Relaxed structures from a DFT study of the recoil ejection of SiF2 from the surface of a rearranged form of amorphous Si3N4 with NH2 and NH, then modified (added HF: 6.9 per nm²)

They can include metastable forms, forms that only their symmetry keeps from distorting, and reference structures, such as a clean host or a free molecule. Many lattices were held, and may come from another functional. Learned potentials proposed many of the starting structures, and made any amorphous part.

A slab (8 F, 36 H, 46 N and 31 Si atoms), relaxed in r2SCAN with the first 39 atoms held:
121
Lattice="10.7284 0 0 0.5929 10.8538 0 0 0 25.5" pbc="T T F"
H 2.188 4.547 2
H 5.754 2.33 2.18
H 10.494 4.261 2.169
H 3.997 7.335 2.398
H 6.981 8.052 2.417
H 3.483 2.948 2.589
H 6.258 10.457 2.727
H 5.228 4.859 2.786
Si 1.007 4.577 2.898
H 1.956 8.568 3.009
H 10.335 1.802 3.179
N 3.734 6.919 3.282
Si 5.192 1.868 3.478
N 3.711 2.662 3.536
N 8.811 6.255 3.483
H 2.967 10.382 3.474
N 5.474 0.144 3.553
H 8.732 0.884 3.605
H 11.187 8.916 3.608
N 0.959 6.191 3.706
Si 7.428 7.49 3.714
N 8.138 0.096 3.828
Si 4.791 5.75 3.882
Si 2.231 7.385 3.867
N 10.335 8.554 4.019
N 1.193 3.546 4.275
Si 10.277 6.88 4.401
N 3.258 10.443 4.433
Si 10.619 2.415 4.501
N 6.178 6.616 4.522
Si 6.697 0.455 4.707
N 6.376 2.136 4.84
Si 2.889 3.427 4.774
Si 9.291 9.658 4.783
Si 8.696 4.95 4.914
N 7.897 8.588 4.904
N 9.094 3.269 4.985
N 3.942 4.813 5.137
N 2.371 7.853 5.543
Si 2.066 0.783 5.524
N 0.403 1.186 5.475
Si 7.562 2.964 5.794
N 9.847 5.93 5.787
Si 3.298 9.305 5.767
N 7.292 4.697 5.941
N 3.007 2.16 5.955
Si 6.474 6.202 6.233
Si 6.699 8.984 6.155
N 4.934 8.92 6.309
N 7.194 10.646 6.315
N 9.86 10.231 6.457
Si 0.081 0.14 6.821
N 2.354 10.421 6.768
Si 4.024 4.977 6.857
N 8.199 2.017 7.124
Si 1.966 6.954 7.108
N 5.058 6.269 7.234
N 7.149 7.625 7.17
Si 7.976 0.279 7.26
N 2.366 5.231 7.262
Si 10.073 5.607 7.437
H 5.136 0.487 7.452
Si 3.626 2.223 7.574
N 4.651 3.578 7.588
N 10.619 3.964 7.791
Si 4.7 7.927 7.76
N 0.408 6.918 7.875
N 4.399 0.806 8.089
Si 9.568 2.556 8.149
N 3.036 7.786 8.15
N 10.607 1.129 8.255
Si 1.537 4.089 8.293
N 8.696 5.751 8.424
H 5.071 3.751 8.52
N 2.258 2.553 8.579
H 2.657 8.604 8.622
Si 7.907 7.211 8.657
N 7.573 0.012 8.909
H 8.488 4.928 9.003
N 5.203 9.001 9.06
F 0.772 9.202 9.103
H 6.833 0.658 9.185
Si 1.283 1.317 9.311
Si 10.702 7.807 9.287
N 9.054 8.313 9.304
Si 4.586 10.598 9.344
N 8.776 3.064 9.593
N 2.922 10.844 9.68
F 1.616 4.744 9.777
F 6.812 6.92 9.813
H 8.01 2.489 9.925
H 5.622 8.603 9.895
Si 8.65 9.761 10.087
H 9.374 3.343 10.366
H 2.535 10.279 10.432
N 5.481 4.05 10.463
H 1.269 6.449 10.469
H 6.344 4.575 10.589
H 3.556 7.02 10.562
F 4.76 0.187 10.695
N 0.494 7.059 10.708
N 0.619 1.905 10.803
H 4.725 4.625 10.833
F 9.87 10.346 10.931
H 10.526 1.388 11.109
H 5.533 3.22 11.053
F 7.479 9.585 11.136
H 1.298 1.897 11.561
N 3.63 6.838 11.565
H 4.616 6.927 11.805
H 1.077 4.424 11.869
H 3.151 7.613 12.025
H 2.172 5.607 12.249
F 9.367 7.867 12.177
Si 10.528 6.7 12.259
N 1.234 5.231 12.475
N 9.379 5.455 12.54
H 8.414 5.719 12.685
H 9.575 4.524 12.873
H 1.248 4.925 13.446
F 0.597 7.385 13.501
